Simulation summary

Formula & Space group & Method & Total-energy difference E − E_Pa$\bar{3}$ [meV/atom] \\
\hline
SiO$_{2}$ & I4$_{1}$/amd & DFT (LDA) & -253.3 \\